Formula & Case & Functional & Remark & O 1s binding energy shift without final-state effects, relative to the O average in the defect-free film [eV] & O 1s binding energy shift in the initial-state approximation, relative to the same atom without the defect [eV] \\
\hline
InGaZnO$_{4}$ in the amorphous phase & O atom (bonded to 2 In and 1 Ga; 3.28 Å from the defect) at an O vacancy (charge 0; the missing O was bonded to 2 In and 1 Zn; nearest metals In at 1.7 Å, In at 2.0 Å, Zn at 2.6 Å, Ga at 3.4 Å and Ga at 3.7 Å) & r2SCAN meta-GGA & not checked against measurements; a learned potential made the glass; with the core hole its sign may differ & 0.07 & 0.00 \\